First-principles data

1. orthorhombic BiO4Pb2Tl (Pmn21, No. 31): r2SCAN+rVV10 shear modulus 11 GPa, Young's modulus 29 GPa
2. triclinic AgCoMoSiVZn (P1, No. 1): r2SCAN meta-GGA (remark: the magnetic order is undecided) largest atomic moment 0.95 μB, magnetisation 0.00 T, size of the spin polarisation at Fermi level 1 %, lead of parallel spins over the best other order -1 meV per magnetic atom
3. monoclinic GeReV8(100) surface (P2/m, No. 10): DFT (PBEsol) surface energy 2.65 J/m²
4. orthorhombic Cu3Y2 (Cmce, No. 64): r2SCAN meta-GGA shear modulus 23 GPa, Young's modulus 63 GPa